Simulation summary

A neutral In monovacancy (site 2 of 6) in In6TeS2Se3 [No. 8] (36-atom cell, from the pure elements) was studied in LDA (remark: doubtful: it includes the strain energy of another functional's geometry), where its E_form equals 2.52 eV.